{"compound": "K2NaIrH6", "space_group": "Fm-3m", "system": "-0.8% biaxial strain in the (110) plane", "method": "DSH", "theoretical minimum direct band gap [eV]": 5.952}
{"compound": "B6AlP5As2", "space_group": "R3m", "method": "PBEsol", "incompressibility [GPa]": 138}
{"compound": "Pb3Te4", "space_group": "R-3m", "method": "r²SCAN+SOC", "density of electronic states g(E) within roughly 0.2 eV on either side of the Fermi level [states/eV per atom]": 0.633}
{"compound": "Sr2SiO4", "space_group": "I4/mmm", "method": "r²SCAN", "remark": "without LO-TO splitting", "top zone-centre optical mode [cm^-1]": 622}